First-principles data

DFT-r2SCAN run on ordered Sn0.4Ge0.6Se0.4Te0.2S0.4 (Cm) (remark: doubtful: the cell and its end members may not have kept one structure) finished: energy of mixing from Sn2Ge3Se2Te3 and Sn2Ge3Se2S3 in the Cm structure = 2.751 meV/atom